amorphous InGaZnO4 of low density (5.24 g/cm³), In atom (bonded to 5 O; 3.14 Å from the defect) at an O vacancy holding one H (charge -1; as H on metal; the missing O was bonded to 2 Ga and 1 Zn; nearest metals Ga at 1.4 Å, Ga at 1.4 Å, Zn at 1.9 Å, Ga at 3.8 Å and In at 3.8 Å); LAK on r²SCAN geometries (remark: such values missed their lab check, which had only other elements; a learned potential made the glass; metals trap two of the electrons, and in HSE06 such forms are almost never as stable as charge +1); C_Q (e²qQ/h) of ¹¹⁵In 167 MHz
glassy In2O3, In atom (bonded to 5 O at 2.06 to 2.22 Å) (the lower in coupling of 2 such), quenched sample no. 3, free of defects; r²SCAN with semicore states (remark: such values missed their lab check, which had only other elements; a learned potential made the glass); C_Q (e²qQ/h) of ¹¹⁵In -245 MHz
amorphous phase of In-Ga-Zn-O with 2:1:1 cation stoichiometry, In atom (bonded to 6 O at 2.12 to 2.41 Å), quenched sample no. 4, free of defects; r²SCAN with semicore states (remark: such values missed their lab check, which had only other elements; a learned potential made the glass; the sign means little, as η is near 1); C_Q (e²qQ/h) of ¹¹⁵In 150 MHz
amorphous phase of In-Ga-Zn-O with 10:1:1 cation stoichiometry, In atom (bonded to 4 O and 1 H; to 5 O without the defect; 1.93 Å from the defect) at an O vacancy holding one H (charge +1; as H on metal; the missing O was bonded to 3 In; nearest metals In at 1.9 Å, In at 2.2 Å, In at 2.8 Å, In at 3.3 Å and In at 3.6 Å); LAK on r²SCAN geometries (remark: such values missed their lab check, which had only other elements; a learned potential made the glass); C_Q (e²qQ/h) of ¹¹⁵In 276 MHz